Calculated properties

| formula | space group | case | method | change in volume [%] |
|---|---|---|---|---|
| Sn₅MgO₆ | P4mm, tetragonal | at a pressure of 2 GPa | r2SCAN+D3(BJ) | -5.785 |
| tetragonal PbTiO₃ | P4mm, tetragonal | at a pressure of 16 GPa | DFT (r2SCAN) | -12.43 |
| HfSe₂ | P4₂/nmc, tetragonal | at a pressure of 0.5 GPa | DFT (PBE) | -0.630 |
| NbMoS₃Se | P3m1, trigonal | at a pressure of 1.5 GPa | PBE+D3(BJ) | -2.655 |
| TiNbO4 | P-4m2 | at 3 GPa | DFT (PBEsol) | -1.690 |
| 14H-SiC | P3m1, trigonal | at a pressure of 7.5 GPa | DFT (PBEsol) | -3.123 |
| ordered ScGa₀.₅Al₀.₅O₃ | P-6m2, hexagonal | at a pressure of 16 GPa | DFT (LDA) | -6.246 |
| ZrGeSi₂O₈ | P3, trigonal | at a pressure of 8 GPa | DFT (r2SCAN) | -16.29 |
| Ga₂Se₃ | P6₁22, hexagonal | at a pressure of 6 GPa | DFT (PBEsol) | -12.24 |
| La₄InSnSi₄ | P4/m, tetragonal | at a pressure of 6 GPa | DFT (PBE) | -8.252 |
| K2Zn3N2Te | P6/mmm | at 1.5 GPa | DFT (LDA) | -3.786 |
| Ba₂LaRuO₆ | R-3, rhombohedral | at a pressure of 5 GPa | DFT (PBE) | -3.733 |